First-principles data

Task: estimate the r²SCAN+rVV10 result for the reaction H2(g) + Cl* → H* + HCl(g) (exchange with a surface group; the molecule's H atom bonds to the surface group's Cl atom, and the rest of the molecule stays on the surface) at a surface Ga atom on otherwise clean (110)-oriented GaSb surface (with an H-terminated Sb neighbour, 1.58 nm² supercell).
Answer: QTAIM (Bader) charge of the reacting Cl atom at the transition state -0.46 e